When a substitutional Mn impurity at the Si site in β-SiC (3C polytype, charge 0, spin 3/2, about Cs symmetry, nucleus: Si with 4 C at 1.85 to 1.89 Å, 3.13 Å from the atom with the most spin) is calculated with HSE06 (remark: the isotropic part lacks core polarization), the isotropic ²⁹Si hyperfine parameter A_iso is -13.0 MHz and the b(²⁹Si) (A∥ = a + 2b) is -0.98 MHz.